| Formula | Space group | Method | Remark | Highest phonon wavenumber at q = 0 (without LO–TO splitting) [cm⁻¹] |
|---|---|---|---|---|
| Ni3Li | Pmm2, #25 | PBEsol | without LO-TO splitting | 495 |
| Pd2PtAuZn | Cmcm | PBEsol | without LO-TO splitting | 228 |